Simulation summary

Calculations on cubic CaMgLaGa [F-43m, #216] with PBEsol+D3 yield a lowest zone-centre optic mode frequency (negative when imaginary) of 113.8 cm⁻¹.
With mTASK, we obtain for tetragonal NaBaAgSnS₄ [I-4, #82] (at 1 GPa) a calculated lowest direct bandgap of 2.794 eV.